## bare GaAs(110), surface As atom (bonded to 3 Ga, and to Mo of the adsorbate; 0.3 Å below the adsorbate-free surface's top heavy atom) beside intact adsorbed MoO2Cl2, coverage 0.74 per nm²
r2SCAN on r2SCAN+rVV10 geometries results
Bader charge of As (ground state): -0.67 e
Bader charge of As (with the core hole, counting its charge): -0.75 e